derived from the RPA on formation and cohesion (on r2SCAN's orbitals) predicts that ScGa (Cmcm) has a formation energy of a compound per Ga atom by the RPA of -1.27 eV.